First-principles data

rhombohedral La2AuAl6Ge4 (10-11) surface [#166], film 3.7 angstroms in thickness; PBEsol; calculated energy band gap: 0.00 eV
rhombohedral LiHoSe2 [#166]; PBEsol; calculated energy band gap: 0.00 eV
Pb4SSe3 [C2/m]; HSE06; calculated energy band gap: 0.80 eV
NiCuAl3 [R3m]; LDA; calculated energy band gap: 0.00 eV
Hf4MoPd [P4/mmm], (110) surface, 11.7 Å film; HSE06; calculated energy band gap: 0.00 eV
monoclinic AgGeSeS2 [#12]; rVV10; calculated energy band gap: 0.00 eV
CoPS [Pmn21]; HISS; calculated energy band gap: 1.62 eV; vs expt.: CoPS (pyrite-type derivative, tetragonal): band gap 0.4 eV (298 K)
cubic Au3VSe4 [#215]; TPSSh; calculated energy band gap: 1.14 eV